Computed values

Q: What does HSE06+D3 give for C10H5F5Fe (P21/m)?
A: The distance from H to its farthest first-shell neighbor is 1.078 Å.

Q: What does r²SCAN give for CrPt (P4/mmm, tetragonal) (uniaxially strained by -2% along [001])?
A: The mean atomic volume is 14.4 Å³ per atom.

Q: What does PBE+U give for KAgCrO$_3$ (Cmcm, orthorhombic)?
A: The largest on-site spin moment is 2.140 μ_B.

Q: What does PET-OMat-S (machine-learned potential) give for ZnVO3 (R-3)?
A: The modulus of rigidity (Hill average) is 50.21 GPa, the modulus of elasticity (Hill average) is 136.4 GPa, the C11 is 256.9 GPa, the C12 is 143.2 GPa, the C13 is 100.2 GPa and the C33 is 248.1 GPa.

Task: estimate the r²SCAN result for Co$_2$AgNi$_5$ (P2, monoclinic) ((001) biaxial strain, ε = +0.75%).
Answer: net magnetization 0.89 μ_B/atom

Q: What does r²SCAN give for IrSi$_2$ (Fm$\bar{3}$m, cubic)?
A: The C44 is 39.13 GPa, the Voigt-Reuss-Hill Poisson ratio ν$_{VRH}$ is 0.438, the polycrystalline longitudinal sound velocity is 5.090 km s⁻¹, the speed of sound (shear waves, polycrystal) is 1.694 km s⁻¹ and the Debye temperature Θ$_D$ from the average sound velocity is 231.3 K.

Q: What does PET-OMat-S (machine-learned potential) give for La$_8$Y$_2$Sb$_2$SeS$_3$ (C2/m, monoclinic)?
A: The E$_{form}$ is -1.14 eV per atom.

Q: What does r²SCAN give for MgZnCo$_4$S$_8$ (F$\bar{4}$3m, cubic) (-3% biaxial strain in (111), no Poisson relaxation)?
A: The E$_{strain}$ is 26.81 meV atom⁻¹ and the mean biaxial stress (tension positive) is -9.222 GPa.